DFT results

formula  method  remark  ΔE_v (barrier for holes) [eV]
amorphous Zr0.6Al0.4O1.8 on 4H-SiC  r2SCAN with hybrid band edges  a learned potential made the glass  2.44